First-principles data

DFT (PBEsol) gives Ag₂CoBr₄ (I4̄2m, tetragonal) a m_h* (harmonic average over directions) of 1.499 mₑ, a modulus of rigidity (Hill average) of 4.51 GPa, a VRH-averaged elastic modulus E of 12.16 GPa, a second-order elastic constant C11 of 16.85 GPa, a second-order elastic constant C12 of 9.83 GPa and a second-order elastic constant C13 of 12.83 GPa.

DFT (PBEsol) predicts that W₅Ag (Cmmm, orthorhombic) (-2% biaxial strain in the (001) plane) (remark: without LO-TO splitting) has a highest-frequency Γ mode without LO–TO splitting of 206 cm⁻¹.

DFT (PBEsol) predicts that Be₂Zn (Fd3̄m, cubic) has an atomic volume of 9.7 Å3/atom.

DFT (PBEsol) predicts that BeZn₄SeTe₄ (Imm2, orthorhombic) (+1.5% biaxial strain in the (001) plane, other dimensions held) has a lowest zone-center optical phonon frequency (negative if imaginary) of 46.92 cm⁻¹, a mean clamped-ion dielectric constant of 8.541 and a long-wavelength refractive index n_∞ averaged over polarisation directions of 2.922.

DFT (PBEsol) gives Na2CdSnSe2S2 (C2) a m_h* (harmonic average over directions) of 0.552 mₑ, a modulus of rigidity (Hill average) of 6.76 GPa, a VRH-averaged elastic modulus E of 18.52 GPa, a largest normal-mode wavenumber at the simulation cell's Brillouin-zone center of 333.9 cm⁻¹, a mixing enthalpy with respect to I4̄ Na₂CdSnS₄ and I4̄ Na₂CdSnSe₄ of 1.861 meV atom⁻¹ and a ν_VRH of 0.369.

r2SCAN meta-GGA gives CsClF₆ (R3̄m, rhombohedral) (+1% uniaxial strain along [11-20]) a ρ_calc of 3.261 g/cm³, a mean nearest-neighbour distance of 1.976 Å, a shortest Cl nearest-neighbour distance of 1.795 Å and a distance from chlorine to the furthest atom in its first coordination sphere of 1.797 Å.

DFT (PBEsol) gives Sc₂Ga₂AlAs₅ (I4̄m2, tetragonal) (remark: without LO-TO splitting) a highest-frequency Γ mode without LO–TO splitting of 351 cm⁻¹.

HISS gives CdThF6 (Fm-3m) (remark: without LO-TO splitting) a highest-frequency Γ mode without LO–TO splitting of 597 cm⁻¹.

DFT (PBEsol) gives MoPdNi₂Ge₂ (P4mm, tetragonal) (-1.5% uniaxial strain along [001]) a lowest zone-center optical phonon frequency (negative if imaginary) of 100.3 cm⁻¹.

HSE06+BSE predicts that BaCa₅HfO₈ (Immm, orthorhombic) has a refractive index n at 589 nm with electron-hole interaction of 1.967.

PET-MAD-S 1.6 (machine-learned potential) predicts that SrAlF₆ (Fm3̄m, cubic) (+1.2% biaxial strain in the (001) plane) (remark: without LO-TO splitting) has a highest-frequency Γ mode without LO–TO splitting of 603 cm⁻¹.

HISS gives PdRuGe (P6₃/mmc, hexagonal) an atomic volume of 13.9 Å3/atom.

HSE06 hybrid DFT gives Ga₂NP (Pmm2, orthorhombic) a computed smallest valence-to-conduction band gap at the same k-point of 0.235 eV.

PBEsol+DMFT gives MoW3N4 (Amm2) a maximum long-time d-shell magnetic moment in the paramagnetic phase of 0.096 μ_B, a maximum instantaneous local moment of a d shell of 1.709 μ_B and a quasiparticle mass renormalization of 1.042.

PBEsol+D3 predicts that Al₂BAs₃ (Imm2, orthorhombic) (+1% biaxial strain in the (100) plane) has an atomic volume of 19.5 Å3/atom.

DFT-LDA predicts that MgMnSi (P4/nmm, tetragonal) has a magnetic moment of 0.66 μ_B/atom.